First-principles data

DFT-r2SCAN gives LiCa2NiN2 (Pmmm) a highest magnetic moment on any atom of 0.47 μ_B, a μ_0M_s of 0.00 T and an energy by which FM order is favored over the best competing order of -31 meV per magnetic atom.
DFT-r2SCAN gives NiIrZn$_{2}$ (#225) a total magnetic moment per atom of 0.00 Bohr magnetons per atom.